Simulation summary

Ba2SrWO6 [C2/m, no. 12] (+1.5% (010) biaxial strain) was studied in HSE06 hybrid DFT, where its theoretical energy gap equals 4.3 eV. Bi2In2Te3S3 [Pm, no. 6] was studied in r²SCAN+rVV10, where its theoretical energy gap equals 0.7 eV. BaCaPH [P6_3mc, no. 186] was studied in HSE06 hybrid DFT, where its theoretical energy gap equals 2.5 eV. Within HISS+SOC, TaCu2Al5 [I4/mmm, no. 139] (under 6 GPa) is found to have a theoretical energy gap of 0.0 eV. Within HSE06 hybrid DFT, RuCuP [F-43m, no. 216] (constrained to the RuPtP lattice) is found to have a theoretical energy gap of 0.0 eV. Within CAM-B3LYP, MgCu2SiS4 [Pmn21] is found to have a theoretical energy gap of 6.1 eV. In experiments on it, the band gap is 3.2 eV (orthorhombic). Within r²SCAN+D3(BJ), Hf2Zr2S5Te3 [Pm, no. 6] (-1.2% [001] uniaxial strain) is found to have a theoretical energy gap of 0.0 eV. Within HSE06 hybrid DFT, Ti3WSe3Te5 [P3m1, no. 156] is found to have a theoretical energy gap of 0.0 eV. Au9InSn2 [P-6m2, no. 187] (-3% (0001) biaxial strain) was studied in GGA-PBEsol, where its theoretical energy gap equals 0.0 eV. Within r²SCAN+D3(BJ), C3H6N8 [P-1, no. 2] (under 1.5 GPa) is found to have a theoretical energy gap of 4.3 eV. Within DSH, Rb2MgMnF6 [P4/mmm, no. 123] (+1.5% (001) biaxial strain) (remark: not the ground state) is found to have a theoretical energy gap of 9.2 eV. Within GW (G₀W₀@r²SCAN), C4H20B4Cl2N2O6 [P-1, no. 2] (+0.8% [010] uniaxial strain) is found to have a theoretical energy gap of 7.2 eV. Within HSE06 hybrid DFT, Li2Ba7Pb2P12O40 [P-1, no. 2] is found to have a theoretical energy gap of 6.1 eV. Within r²SCAN+rVV10, PdAu5Zn4 [Cmmm, no. 65] is found to have a theoretical energy gap of 0.0 eV. HfZrPtS6 [P3m1, no. 156] was studied in HSEsol, where its theoretical energy gap equals 1.2 eV. Within r²SCAN+rVV10, Sr2FeNbO6 (strontium iron niobate) [C2/m, no. 12] (-1.2% [010] uniaxial strain) (remark: not the ground state) is found to have a theoretical energy gap of 0.9 eV. When unstrained Sr2FeNbO6 (cubic double perovskite, Fm-3m) is measured, the band gap is 2.06 eV. Ti4IrRh3As4 [P-43m, no. 215] (constrained to the Hf4IrRh3As4 lattice) was studied in r²SCANh, where its theoretical energy gap equals 1.6 eV. Within HSE06 hybrid DFT, Sc2GeTe [P-3m1] is found to have a theoretical energy gap of 0.0 eV. Within r2SCAN meta-GGA, CuZn5 [Cmmm, no. 65] is found to have a theoretical energy gap of 0.0 eV. Within DFT-LDA, Cu2VAlO4 [P-3m1, no. 164] is found to have a theoretical energy gap of 0.0 eV. Within B3LYP, Al4S4BrClI2 [P1, no. 1] is found to have a theoretical energy gap of 3.3 eV. MgCdBe2Te4 [P3m1, no. 156] was studied in r²SCAN+D3(BJ), where its theoretical energy gap equals 2.0 eV. Within GGA-PBEsol, LaZr2Ge [Cmcm] is found to have a theoretical energy gap of 0.0 eV. Xe (xenon) [P6_3/mmc, no. 194] was studied in r²SCANh, where its theoretical energy gap equals 7.5 eV. In experiments on Xe (solid), the band gap is 9.3 eV (solid, at zero pressure).